{"formula": "BiScSe3", "sg": "R3m", "case": "substitutional titanium impurity at the scandium site (Ti_Sc), 14.3% Ti doping", "xc": "r2SCAN+D3(BJ)", "lattice constant a [Å]": 3.971, "lattice constant c [Å]": 28.70, "mean distance from the doped site to its 6 nearest neighbours [Å]": 2.674, "change in volume per atom [%]": -0.724}
{"formula": "AgAs2LiRa", "sg": "I-4m2", "xc": "r2SCAN meta-GGA", "lattice constant a [Å]": 4.683, "lattice constant c [Å]": 10.81, "density [g/cm³]": 6.871, "mean distance to the nearest neighbour [Å]": 2.838, "shortest distance between two atoms [Å]": 2.585}
{"formula": "stannite-type CdCu2GeTe4", "xc": "r2SCAN meta-GGA", "lattice constant a [Å]": 6.183, "lattice constant c [Å]": 11.99, "expt.": "a = 6.121, c = 11.913 Å (stannite, 300 K)"}
{"formula": "AuMgSb", "sg": "I-4m2", "case": "biaxially strained by -2% in the (001) plane", "xc": "DFT (PBEsol)", "lattice constant a [Å]": 4.470, "lattice constant c [Å]": 6.625}
{"formula": "AgF6Na2Sc", "sg": "R3", "case": "substitutional chlorine impurity at the fluorine site (Cl_F) (4-fold site), sublattice concentration 1/24", "xc": "HSE06 hybrid DFT", "lattice constant a [Å]": 5.836, "lattice constant c [Å]": 15.50, "mean distance from the doped site to its 4 nearest neighbours [Å]": 2.562, "change in volume per atom [%]": 3.021}
{"formula": "Nb5Se4", "sg": "I4/m", "case": "Hf substituting for Nb (12-fold site), 1 in 15", "xc": "r2SCAN meta-GGA", "lattice constant a [Å]": 9.974, "lattice constant c [Å]": 3.449, "mean distance from the doped site to its 12 nearest neighbours [Å]": 2.901, "change in volume per atom [%]": 0.623}
{"formula": "I2O15S4", "sg": "P1", "xc": "r2SCAN+D3(BJ)", "lattice constant a [Å]": 5.360, "lattice constant b [Å]": 6.719, "lattice constant c [Å]": 9.016}
{"formula": "In2Pd9Sb", "sg": "P4/mmm", "case": "substitutional silver impurity at the indium site (Ag_In), sublattice concentration 1/8", "xc": "r2SCAN meta-GGA", "lattice constant a [Å]": 3.993, "lattice constant c [Å]": 12.05, "mean distance from the doped site to its 12 nearest neighbours [Å]": 2.842, "change in volume per atom [%]": -0.225}